With DFT (r2SCAN), we obtain for the (11-20) surface of AlFeCu2O4 (P-3m1, trigonal) (slab thickness = 5.6 Å) a max. atomic spin moment m_s of 3.968 Bohr magnetons. With DFT (r2SCAN), we obtain for the (100) surface of AlGaAu2Ca (I-4m2, tetragonal) (slab thickness = 8.3 Å) a vacuum work function of 3.97 eV. With DFT (LDA), we obtain for a free-standing 2D crystal of ScI3 (R-3, rhombohedral) (4L) an electron affinity χ of 4.39 eV. With rVV10, we obtain for Fe substituting for Mn in YCuMnTe3 (Cmcm) (1 in 6) a substitution energy of 0.44 eV.